First-principles data

According to r2SCAN+U, BaV6O11 [Cmcm, No. 63] has a ΔHf of -2.64 eV atom⁻¹.
At the DFT (r2SCAN) level, a chemically disordered alloy of ZnSiP1.25As0.75 [I-42d, No. 122] shows a ΔHf of -0.35 eV atom⁻¹.
At the r2SCAN+rVV10 level, Ca2LaN2 [R-3m] shows a ΔHf of -1.17 eV atom⁻¹.
According to r2SCAN+rVV10, MgZnInCl5 [C2/c, No. 15] has a ΔHf of -1.60 eV atom⁻¹.